Calculated properties

Be2PN3 (Cc, no. 9) was studied in evGW0 from r2SCAN, where its least direct gap by evGW0 equals 5.98 eV.
Within HSE06, Ba8Bi3C6H6Te3I4F15 (P3) is found to have a computed least direct gap of 0.21 eV.
ZnBeS2 (Pmc2_1, no. 26) was studied in r2SCAN, where its density equals 3.41 g/cm³, its energy above competing phases equals 26 meV/atom and its cohesive energy equals 3.87 eV/atom.
Within G0W0 from r2SCAN, AlB2 (P6/mmm, no. 191) is found to have a lifetime of electrons at 2 eV by G0W0 of 18.2 fs, an inelastic mean free path of electrons at 2 eV by G0W0 of 24.6 nm, an inelastic mean free path of electrons at 5 eV by G0W0 of 4.7 nm, a lifetime of holes at 2 eV by G0W0 of 25.7 fs and an inelastic mean free path of holes at 2 eV by G0W0 of 30.1 nm.
ThFeCoSi2 (I-4m2, no. 119) was studied in r2SCAN, where its resistivity at 300 K of a square wire 8 nm wide in r2SCAN equals 17.2 μΩ cm.
Within r2SCANh, MgGa(CN2)2F (P-1, no. 2) is found to have a computed band gap of 4.01 eV.
Sc5Pt2Au3Sn3Sb2 (Imm2, no. 44) was studied in HSE06, where its volume equals 22.0 Å³/atom.
HfSeS (P2_1/m, no. 11) (carriers: electrons) was studied in HSE06, where its electron mass in HSE06, in the lightest direction equals 0.44 mₑ, its electron mass in HSE06, in the heaviest direction equals 2.44 mₑ, its assured density-of-states mass of the electrons in HSE06 equals 1.22 mₑ, its complexity factor of the electrons in HSE06 equals 3.6, its assured complexity factor of the electrons in HSE06 equals 3.2 and its least vertical distance from the electrons' band to the next, near its edge, in HSE06 equals 0.00 eV.
MgNiZn (Cmcm, no. 63) was studied in r2SCAN, where its formation energy equals -0.14 eV/atom.
Sc3B4S (R-3m, no. 166) (spin-orbit: if heavy) was studied in r2SCAN, where its phonon-limited resistivity at 300 K along the best direction in r2SCAN, with any correction for spin-orbit coupling equals 18.33 μΩ cm, its ratio of the highest to the lowest resistivity by direction in r2SCAN, with any correction for spin-orbit coupling equals 1.29, its phonon-limited resistivity at 77 K by Ziman's formula in r2SCAN, with any correction for spin-orbit coupling equals 0.74 μΩ cm, its rise of the phonon-limited resistivity with temperature at 300 K equals 0.513 % per K, its Drude lifetime of the electrons at 300 K in r2SCAN, with any correction for spin-orbit coupling equals 15.3 fs and its plasma energy in r2SCAN, with any correction for spin-orbit coupling equals 4.02 eV.
BaSr3Zn4Sn19 (R3) was studied in r2SCAN+rVV10, where its lattice thermal conductivity in its best direction at 300 K by the Boltzmann equation in r2SCAN equals 0.32 W/(m K).
CaMg2Pd (Cmcm, no. 63) was studied in r2SCAN, where its magnetic moment equals 0.00 μB/atom.